DFT results

When titanium lead oxide glass (Pb/(Ti+Pb) = 0.12) is calculated with r2SCAN+rVV10 (remark: a learned potential made the glass), the harmonic heat capacity at 500 K is 0.652 J g⁻¹ K⁻¹ and the harmonic heat capacity at 600 K is 0.675 J g⁻¹ K⁻¹.
When YZrO$_{x}$ glass (Y:Zr = 50:50) is calculated with r2SCAN+rVV10 (remark: a learned potential made the glass), the harmonic heat capacity at 100 K is 0.184 J g⁻¹ K⁻¹, the harmonic heat capacity at 150 K is 0.286 J g⁻¹ K⁻¹, the harmonic heat capacity at 200 K is 0.362 J g⁻¹ K⁻¹, the harmonic heat capacity at 250 K is 0.416 J g⁻¹ K⁻¹, the harmonic heat capacity at 300 K is 0.455 J g⁻¹ K⁻¹ and the harmonic heat capacity at 400 K is 0.501 J g⁻¹ K⁻¹.
We ran r2SCAN+rVV10 on tin hafnium oxide glass (Hf/(Sn+Hf) = 0.26) (remark: a learned potential made the glass) and found that its harmonic heat capacity at 500 K is 0.401 J g⁻¹ K⁻¹ and its harmonic heat capacity at 600 K is 0.414 J g⁻¹ K⁻¹.
When C:H glass (43 at.% H, 1.752 g/cm3) is calculated with r2SCAN+rVV10 (remark: a learned potential made the glass), the harmonic heat capacity at 100 K is 0.263 J g⁻¹ K⁻¹, the harmonic heat capacity at 150 K is 0.454 J g⁻¹ K⁻¹, the harmonic heat capacity at 200 K is 0.646 J g⁻¹ K⁻¹, the harmonic heat capacity at 250 K is 0.841 J g⁻¹ K⁻¹, the harmonic heat capacity at 300 K is 1.04 J g⁻¹ K⁻¹ and the harmonic heat capacity at 400 K is 1.41 J g⁻¹ K⁻¹.